Computed values

We ran r²SCAN+rVV10 shifted to the HSE06 gap on PbH4Se (Cmcm) and found that its E_onset (direct absorption, α = 1/μm) is 2.90 eV, its calculated onset energy in excess of the band gap Eg is 0.15 eV, its E_onset (direct absorption, α = 10/μm) is 2.90 eV, its α_direct at λ = 589 nm is 0.00 per μm and its limiting efficiency of a 0.5-micrometre-thick solar cell based on the direct absorption spectrum is 5.4 %.
We ran r²SCAN on Sr3Si2B6O16 (P-1) and found that its incompressibility is 95 GPa.
We ran HSE06 on Rb6(PF6)F6 (R-3) and found that its calculated Eg (direct) is 0.12 eV.
When C10H10N4O3 (C2) is calculated with r²SCAN+rVV10, the occupation n_2p per N atom is 3.2 and the band center ε_2p − E_VBM of occupied N states is -5.32 eV.
We ran r²SCAN on Ca10V3O12(PO4)3F2 (P-6) and found that its formation energy from the elements is -3.23 eV per atom.
When Sr3Ga2TaO9 (P-3m1) is calculated with r²SCAN, the 4d-projected local density of states at the Fermi level per eV per strontium atom is 0.023, the 4s-projected local density of states at the Fermi level per eV per gallium atom is 0.001, the 4p-projected local density of states at the Fermi level per eV per gallium atom is 0.004, the 5d-projected local density of states at the Fermi level per eV per tantalum atom is 0.003 and the 2p-projected local density of states at the Fermi level per eV per oxygen atom is 0.32.
We ran r²SCAN on Na2ZnInF8 (P2/m) and found that its mean Bader basin volume V_Bader of Na is 7.8 Å³, its mean Bader basin volume V_Bader of Zn is 7.6 Å³, its mean Bader basin volume V_Bader of In is 11.7 Å³ and its mean Bader basin volume V_Bader of F is 15.7 Å³.
When Y2MnRu3 (P63/mmc) is calculated with r²SCAN, the unscreened Drude plasma frequency ħω_p is 3.45 eV, the lowest unscreened intraband plasma energy over electric-field directions is 2.26 eV, the ħω of the lowest plasmon is 9.45 eV, the localized surface plasmon resonance quality factor −ε1/ε2 at 633 nm is 0.05, the αs (opaque sample) is 36 % and the visible light transmittance of a 10 nm film is 18 %.